First-principles data

Compound  Symmetry  Case  Theory  Substitution energy [eV]
TiNi$_5$Si  P4/mmm, #123  substitutional Fe on the Ni site (Fe$_{Ni}$) (12-fold site), sublattice concentration 1/20  PBEsol  0.49